First-principles data

rev-vdW-DF2 gives the band of the C-C stretch of CH3 bonded to C (mixed with the rock of CH3 bonded to C; the highest in wavenumber of 3 such; 3 modes per cell) at the reacting site after the step Hf(NEtMe)4 → Hf(NEtMe)3* + NEtMe* on clean Si(100)-p(2×2) with buckled dimers (lateral cell size 1.2 nm²) (remark: the product may have lower forms) an ω_harm (intensity-weighted mean) of 1033 cm-1.